First-principles data

Boltzmann equation in the hybrid HSE06 predicts that CaNb2O6 (space group No. 60) has an off-diagonal share of the lattice thermal conductivity at 600 K in an HSE06 BTE calculation of 35.78 %, an anisotropy factor κ_lat(max)/κ_lat(min) at T = 600 K from the BTE with the HSE06 hybrid functional of 1.82, a κL along the lowest-κ direction at 600 K (HSE06, BTE) of 1.77 W/(m·K), an average phonon linewidth as a percentage of frequency at 600 K from a BTE calculation at the HSE06 level of 4.80 % and an average lattice thermal conductivity at 600 K (HSE06) of 2.29 W/(m·K).